amorphous SiO2 terminated by -OSi(CH₃)₃ at 2.1 nm⁻² and -OH at 2.1 nm⁻², etch step (*O)3Si(OH) + HCl(g) → (*O)3SiCl + H2O(g) (HCl replacing OH), reaction site: Si, initial bonds to O: 1.60, 1.61, 1.62 and 1.65 Å, bond broken: 1.62 Å, cell area: 1.45 nm²; HSE06-D3(BJ)//r²SCAN+rVV10 (remark: not checked against measurements; one patch of a glass that a learned potential made; one site of one small amorphous model); adsorption energy before reaction (negative if bound) -0.30 eV; reaction energy (from the separated reactants to the separated products) 0.30 eV; reaction energy (from the separated reactants to the adsorbed products, before desorption) 0.44 eV; desorption energy of the gaseous product -0.14 eV